Simulation summary

compound  space group  case  theory  result
monoclinic lithium silver indium telluride (LiAgIn₂Te₄)  No. 7  -  HSE  theoretical direct gap Eg^dir 1.68 eV
orthorhombic lutetium cobalt beryllium silicide (LuCoBeSi)  No. 63  -  r²SCAN  formation energy -0.4 eV atom⁻¹
tetragonal AsGaSi₂  No. 122  -  r²SCAN+rVV10  mass density 3.91 g/cm³; cohesive energy 3.93 eV atom⁻¹
orthorhombic Br₂Cl₂FeNi  No. 74  -  r²SCAN+U  magnetization M 0.0 μB/atom
monoclinic sodium ruthenium tantalum oxide (Na₂RuTaO₆)  No. 14  -  r²SCAN  V/N 11 A^3/atom
tetragonal thorium nickel antimonide (Th₃Ni₄Sb₄)  No. 121  -  HSE  theoretical direct gap Eg^dir 1.19 eV
Tl3TiTe5  P63/mcm  -  r²SCAN+rVV10  V/N 31 A^3/atom
cubic barium palladium fluoride (BaPdF₂)  No. 225  -  GGA-PBE  V/N 17 A^3/atom
rhombohedral K₄PRb₂Sb  No. 166  -  r²SCAN+rVV10  B0 17 GPa; modulus of elasticity in shear 10 GPa; modulus of elasticity in tension 25 GPa
monoclinic lutetium chromium selenide (LuCr₃Se₆)  No. 12  -  r²SCAN+rVV10  formation energy -1.1 eV atom⁻¹
monoclinic lithium iron tungsten chloride (LiFeW₃Cl₁₂)  No. 3  -  r²SCAN+U+rVV10  mass density 4.43 g/cm³; energy above the lowest-energy combination of other phases 10 meV per atom
tetragonal AsCsLi₂S₄  No. 121  -  r²SCAN  V/N 25 A^3/atom
La2CuGaO6  C2/m  -  r²SCAN  mass density 7.18 g/cm³; cohesive energy 5.74 eV atom⁻¹
TaWC2  P63/mmc  -  r²SCAN  formation energy -0.2 eV atom⁻¹
tetragonal barium manganese tin arsenide (Ba₂Mn₂SnAs₄)  No. 115  -  r²SCAN+rVV10  energy above the lowest-energy combination of other phases 41 meV per atom
ScCrO4  I41/amd  -  r²SCAN+U  V/N 12 A^3/atom
MnSn3S4  Pmn21  -  r²SCAN  maximum local magnetic moment 4.01 μ_B; saturation magnetization 0.00 T; energy of the lowest non-ferromagnetic order relative to the ferromagnetic state -369 meV per magnetic atom
hexagonal Y-Pt-In compound YPtIn  No. 189  -  r²SCAN, Reuss's bound at 300 K  BR (300 K, r2SCAN) 103.9 GPa
monoclinic indium aluminum selenide (InAl₅Se₈)  No. 5  -  HSEsol  V/N 25 A^3/atom
rhombohedral Y-Pt-Bi compound YPt₅Bi  No. 166  -  r²SCAN  magnetization M 0.0 μB/atom
hexagonal barium manganese selenide (Ba₃MnSe₅)  No. 176  transition: Néel  r²SCAN+rVV10 fit to orders, mean field  T_N^MF (total-energy mapping) 222 K
orthorhombic ytterbium bromide (YbBr₂)  No. 62  -  r²SCAN  r2SCAN high-frequency relative permittivity 4.47
trigonal zinc rhenium oxide (ZnRe₂O₈)  No. 164  -  r²SCAN+rVV10  V/N 15 A^3/atom
orthorhombic lanthanum platinum silicide (LaPtSi₂)  No. 63  -  r²SCAN  mass density 8.23 g/cm³; cohesive energy 5.84 eV atom⁻¹; density of states at the Fermi level 0.33 per eV per atom